DFT results

compound & symmetry & functional & hole conductivity effective mass (directional harmonic mean) [m_0] \\
\hline
monoclinic AlLuLa$_2$O$_6$ & C2/m & PBE+D3 & 1.401 \\